{"compound": "HfZr4N5", "space_group": "R-3m", "method": "optB88-vdW", "electronic density of states near the Fermi level (within about 0.2 eV) [states/eV per atom]": 0.352}
{"compound": "cubic perovskite PbTiO3", "system": "relaxed from Pmmm", "method": "SevenNet-l3i5 (machine-learned potential)", "ΔE (vs. P4mm phase) [meV atom⁻¹]": 42.33}
{"compound": "SrPbAsI", "space_group": "Pmm2", "system": "under 1 GPa pressure", "method": "PBE", "mean atomic volume [Å³ per atom]": 45.6}
{"compound": "Si2GeO6", "space_group": "C2", "system": "+0.5% uniaxial strain along [010]", "method": "PBE", "longest Ge–neighbour distance in the first coordination sphere [Å]": 1.747}
{"compound": "Y3Sc2InP6", "space_group": "P3m1", "method": "r2SCAN", "mean atomic volume [Å³ per atom]": 21.2}
{"compound": "TaSbO5", "space_group": "I4mm", "method": "PBE0@PBE", "calculated energy gap [eV]": 4.35}
{"compound": "SbAlPAs", "space_group": "Pmm2", "method": "HSE06", "calculated energy gap [eV]": 0.00}
{"compound": "Lu2Co3Si5", "space_group": "Ibam", "method": "r2SCAN", "total magnetic moment per atom [μB per atom]": 0.05}